When K2ClF6 in C2/m is calculated with r2SCAN, the average Bader charge of K is 0.91 e, the average Bader charge of Cl is 1.48 e and the average Bader charge of F is -0.55 e.